Computed values

Al₆AgCuTi₄ in C2/m / SOGGA / average volume per atom: 15.3 Å^3/atom
PtCuTiMg in F4̄3m / DFT (LDA) / DOS near EF (about ±0.2 eV): 0.811 states/eV per atom / ⟨vF⟩: 3.103 10⁵ m/s
ordered Cs₀.₅K₀.₅NaSe in P4mm / PET-OMat-S (machine-learned potential) / bulk modulus B: 18 GPa
LaCoSi2 in Cmcm / DFT-HSE06 (remark: doubtful) / average volume per atom: 18.6 Å^3/atom